DFT results

Mn diffusion along the Cu(111)/O-terminated α-Al<sub>2</sub>O<sub>3</sub>(0001) coincidence interface (matched at 13:4 surface cells, rotated by 13.9°, Al2O3 strained by -4.2% and -4.2%) was studied in DFT-PBEsol (remark: the same calculation in r2SCAN missed its lab check; an idealized interface; metastable, as the host can rebuild around the defect), where its energy of the pair of substitutional Mn and a vacancy on Cu sites above the most stable state of Mn there equals 0.04 eV.